B3 beryllium selenide, +2.4% biaxial strain parallel to (111)
functional: CAM-B3LYP
theoretical E_gap: 6.40 eV
experiment: unstrained BeSe (adamantine, F-43m): band gap 4.3 eV (300 K)

gallium(III) arsenide (space group P4₂/mnm), +1.2% biaxial strain parallel to (001)
functional: r2SCAN0
theoretical E_gap: 2.14 eV
experiment: unstrained GaAs (phase not stated): band gap 1.4 eV (n+ layer, rounded value)

ordered Mg₀.₅Hg₀.₅S (space group I4̄2d)
functional: r2SCAN meta-GGA
theoretical E_gap: 1.70 eV

HfNbSi₂O₇ (space group C2)
functional: DFT-LDA
theoretical E_gap: 0.00 eV